First-principles data

According to PBEsol, tetragonal AgCu5 (#123) (uniaxial strain ε = +0.75% along [110]) has a DOS near EF (about ±0.2 eV) of 0.301 states/eV per atom, an E_strain of 0.162 meV atom⁻¹ and a stress along the uniaxial loading direction (positive for tension) of 0.714 GPa.
At the r2SCAN level, tetragonal Cu8Ga (#139) (lattice parameters set to Pd8Ga values) shows a lowest q = 0 optical phonon frequency ν_opt (minus sign if imaginary) of 74.60 cm-1.
At the HSE06 level, Y6InAgZn4 (I4/mmm) shows a DOS near EF (about ±0.4 eV) of 0.597 states/eV per atom.
At the PBEsol level, AgCuO2 (Pmmm) shows a bulk resistivity at room temperature of 49 μΩ cm.
At the r2SCAN level, monoclinic Rb2AcYS4 (#10) shows a maximum zone-centre vibrational frequency of the computational cell of 265.4 cm-1.
At the PBEsol level, tetragonal LaRuCoB2 (#119) shows a bulk resistivity at room temperature of 25 μΩ cm.
At the HSE06+D3(BJ) level, SnTe2 (P21/c) shows a calculated minimum vertical band gap of 1.199 eV.
At the r2SCAN level, orthorhombic InAl4SbAs4 (#44) (+1.5% (001) biaxial strain, out-of-plane dimension fixed) (remark: without LO-TO splitting) shows an ω_max(Γ) of 360 cm-1.